Computed values

monoclinic As2Se3 [P21/c, No. 14], Ag at an interstitial site; r2SCAN+rVV10; Q_Bader(Ag), q = +1: 0.39 e; Q_Bader(Ag), q = -1: 0.24 e
orthorhombic Sb2Se3, Ag at an interstitial site; r2SCAN+rVV10; Q_Bader(Ag), q = +3: 0.32 e; Q_Bader(Ag), q = +1: 0.27 e; Q_Bader(Ag), q = -1: 0.10 e